First-principles data

Compound, Symmetry, System, Method, LDA energy relative to the mixture of competing phases [meV atom⁻¹]
Ba9Ge3N10, P63/m, compare: mixture, LDA against the same mixture relaxed again, 76
Hf5Ti2N8, Immm, compare: mixture, LDA against the same mixture relaxed again, 24
TbFeSi, P4/nmm, compare: mixture, LDA against the same mixture, -97
tetragonal LaFe2Ge2, I4/mmm, compare: mixture, LDA against the same mixture relaxed again, -93